[r²SCAN+D4] monoclinic germanium monophosphide: heat of formation = 0.0 eV/atom; vs expt.: formation enthalpy -21 kJ/mol (298.15 K)